Formula & Symmetry & Case & Method & Result & experiment \\
\hline
TlMgF$_3$ & Pm$\bar{3}$m, cubic & - & r²SCAN & density 6.98 g/cm³; energy above competing phases -1 meV/atom; cohesive energy 4.36 eV/atom & - \\
SbAsP2Se6 & P1 & no spin & vdW-DF-cx & density 4.92 g/cm³ & - \\
Na$_3$AlF$_6$ & Fm$\bar{3}$m, cubic & - & r²SCAN & density 2.87 g/cm³; energy above competing phases 68 meV/atom; cohesive energy 4.54 eV/atom & density 2.77 g/cm³ (cubic, high-temperature phase, stable above 565 C) \\
PbV$_3$O$_6$(PO$_4$) & Pna2$_1$, orthorhombic & - & r²SCAN+U & density 4.11 g/cm³; energy above competing phases 28 meV/atom & - \\